DFT results

Q: What does hybrid DFT (HSE06) give for Ca2MoO5 [C2]?
A: The calculated widest DOS gap near the Fermi level E<sub>F</sub> is 4.550 eV and the calculated occupied-unoccupied gap is 4.550 eV.

Q: What does PET-MAD-S 1.6 (machine-learned potential) give for MoW<sub>2</sub>ZrS<sub>6</sub>Te<sub>2</sub> [Imm2, orthorhombic] (remark: doubtful: it includes the strain energy of another functional's geometry)?
A: The formation enthalpy is -0.88 eV/atom.